We ran HSE on Ce_Nb in ζ-Nb2O5 and found that its shortest Ce–O separation, defect charge +3 is 2.12 Å, its Ce off-site displacement, q = +3 is 0.04 Å, its shortest Ce–O separation, defect charge -1 is 2.03 Å, its Ce off-site displacement, q = -1 is 0.10 Å, its shortest Ce–O separation, defect charge -2 is 2.18 Å and its Ce off-site displacement, q = -2 is 0.16 Å.